Calculated properties

Calculations on the (11-20) surface of CdCo2F6 in P-31m (10.3 Å film) with DFT (r2SCAN) yield a magnetization M of 0.67 μB/atom.